Calculations on ZnHgS2 (space group P3m1, trigonal) with PBE+D3(BJ) yield a formation energy of -0.5 eV/atom.
With r2SCAN+D3(BJ), we obtain for NbTaZrHfSe8 (space group Pm, monoclinic) ((2+2) SL) a density of states within about 0.4 eV of the Fermi level of 0.410 states/eV per atom.
Calculations on CoMnP4 (space group P2/m, monoclinic) with SCAN yield a density of states within about 0.4 eV of the Fermi level of 0.161 states/eV per atom, a spin polarisation near the Fermi level of -40.31 % and a largest spin moment on one atom of 0.670 μB.
Calculations on a two-dimensional crystal of GeSb2Se4 (parallel-stacked bilayer, Se on top of Ge) with rev-vdW-DF2 yield a lattice constant a of 3.996 Å, a mean distance to the nearest neighbour of 2.786 Å, a height between the outermost atoms of 23.92 Å and a spacing of the two layers' centres of 13.44 Å.